Calculated properties

Q: What does r2SCAN + T-matrix give for Hf on C's site in 3C-SiC [F-43m] (charge +2, Hf relaxed off the site, like an interstitial beside a vacancy) (remark: not checked against measurements; the defect's scattering is probably a little low; a weak resonance can come from the cell's size)?
A: The phonon frequency at the scattering resonance is 3.8 THz.